- ScAl (Pm-3m), Au migration by the vacancy mechanism, on Al's site, paired with a vacancy of Al: r2SCAN net atomic charge of Au from Bader analysis, lowest-energy state -2.23 e, local magnetic moment on Au in the most stable configuration 0 μ_B, defect-induced volume change upon relaxation, lowest-energy state -2.2 Å3, minimum Au-Sc distance in the ground state 2.85 Å, minimum Au-Al distance in the ground state 3.21 Å
- Au(111) (clean surface), surface Au atom (bonded to 9 Au, and to Ti of the adsorbate; level with the adsorbate-free surface's top heavy atom; one of 3 alike) beside the adsorbed product of the step TiCl4 → TiCl3* + Cl*, at a coverage of 0.86/nm²: r²SCAN on r²SCAN+rVV10 geometries (remark: the real surface's full reconstruction is left out; the product may have lower forms) ground-state partial charge on Au from Bader analysis -0.14 e, Bader charge on core-ionised Au, counting the hole's positive charge 0.17 e, range of initial-state Au 4f7/2 core-level shifts among like atoms (max − min) 0.17 eV